| Crystal | Space group | Case | Method | Remark | net magnetization [μ_B/atom] |
|---|---|---|---|---|---|
| orthorhombic NiCo4 | Immm | - | DFT-r2SCAN | - | 1.58 |
| tetragonal In2Cu2Au2NiCo | P-4m2 | 1 + 1 superlattice | DFT-PBEsol | not the ground state | 0.06 |
| tetragonal AgCuCo4 | P4/mmm | 1 + 1 superlattice | DFT-PBEsol | - | 1.04 |
| monoclinic RhNiCs2S4 | P2/m | 1 + 1 superlattice | WC | - | 0.11 |
| rhombohedral IrCo3TaNb | R3m | - | BLYP | - | 0.32 |
| tetragonal Sn8CoMnOs2 | P422 | 1 + 1 superlattice | DFT-PBEsol | - | 0.24 |
| tetragonal AuFeY2 | P4/mmm | - | r²SCAN+SOC | doubtful | 0.34 |
| tetragonal Al4FeMn | P4/mmm | - | r²SCAN+SOC | - | 0.53 |